## α-cristobalite SiO2(101) with 4.9 single silanols per nm², band of the symmetric O-H stretch of hydrogen-bonded OH2 bonded to La (one mode per cell) at the reacting site before the step La-O-H* + HfCl4 → La-O-HfCl3* + HCl (earlier: LaCp3 binds at O-H and loses Cp as CpH, then H2O replaces the grafted group's Cp with OH, releasing CpH (twice)), 1.6 nm² cell
rev-vdW-DF2 results
remark: other bonds also changed, which the equation doesn't show
mean bond length ⟨r⟩ of the stretching bonds: 0.984 Å